NbSe2 (P63/mmc): calculated and measured properties

Lattice constant a
- calculated, PBE+D3(BJ): 3.422 Å
- calculated, r²SCAN+rVV10: 3.477 Å
- calculated, rVV10: 3.514 Å
- calculated, rev-vdW-DF2: 3.452 Å
- calculated, r²SCAN+D3(BJ): 3.47 Å
- lab: 3.44 Å (4H, phase reported at Nb excess x 0.05-0.17)

Lattice constant c
- calculated, PBE+D3(BJ): 24.25 Å
- calculated, rev-vdW-DF2: 24.93 Å
- calculated, r²SCAN+D3(BJ): 24.98 Å
- calculated, r²SCAN+rVV10: 25.1 Å
- calculated, rVV10: 25.25 Å
- lab: 25.24 Å (4H, phase reported at Nb excess x 0.05-0.17)